| Compound | Symmetry | Theory | Remark | Magnetic moment [μB/atom] |
|---|---|---|---|---|
| DyReN2 | C2/m, #12 | r²SCAN | 4f moments left out | 0.00 |